PBEsol predicts that ordered Mo0.5W0.5O3 in Pma2, No. 28 (remark: doubtful: the cell and its end members may not have kept one structure) has an energy of mixing from WO3 and MoO3 in the Pbcm structure of 3.419 meV/atom.